Calculated properties

crystal & space group & case & functional & A$_{iso}$(¹³C) [MHz] & dipolar ¹³C hyperfine coupling constant T (A∥ = a$_{iso}$ + 2T) [MHz] & Voronoi spin population of the atom [electrons] \\
\hline
4H-SiC & P6$_{3}$mc, hexagonal & Ga$_{Si}$–C$_{Si}$ complex, 4H polytype, charge 0, spin 1/2, on the hexagonal site of Si and the quasi-cubic site of Si, about Cs symmetry, nucleus: C with 1 C at 1.68 Å and 3 Si at 1.93 Å, 2.59 Å from the atom with the most spin & DD-PBE0 on HSE06 geometries & 20.4 & 5.11 & 0.045 \\